[DD-PBE0 on HSE06 geometries] baddeleyite-type HfO2, Ti substituting for Hf paired with a N interstitial, charge +2, spin 1/2, about C1 symmetry, nucleus: Ti with 7 O at 1.88 to 2.22 Å and 1 N at 2.59 Å, part of the defect, 2.59 Å from the atom with the most spin: spin density integrated over the atom's Voronoi cell = 0.004 electrons